With hybrid DFT (HSE06), we obtain for Cr substituting for Al (CrAl) in ordered AlSb₀.₅As₀.₅ in P-4m2 (alloy with ordered site occupancies) (remark: this method missed its lab check) a most positive thermodynamically stable charge state of 0.00 e and a lowest stable charge state of -1 e.